First-principles data

Crystal; Functional; Interface energy [J/m²]
TiN on top of GaSb(110); r²SCAN; 1.59
YH2 on top of diamond(100); r²SCAN; 2.81
TiB2 on top of AlN(10-10); r²SCAN; 3.52
RhAs on top of AlN(000-1); r²SCAN; 1.93